Computed values

According to r2SCAN+rVV10, the reaction SiMe(NMe2)3 → SiMe(NMe2)2* + NMe2* (SiMe(NMe2)3 = tris(dimethylamino)(methyl)silane) on amorphous Al₂O₃ film surface with an areal OH density of 7.2/nm² (cell footprint 1.11 nm²) (remark: one patch of a glass that a learned potential made; the slab has a lower form) has an atoms-in-molecules (AIM) charge of the reacting Al atom at the transition state of 2.58 e, an atoms-in-molecules (AIM) charge of the reacting O atom at the transition state of -1.50 e, an atoms-in-molecules (AIM) charge of the reacting Si atom at the transition state of 3.12 e and an atoms-in-molecules (AIM) charge of the reacting N atom at the transition state of -1.33 e.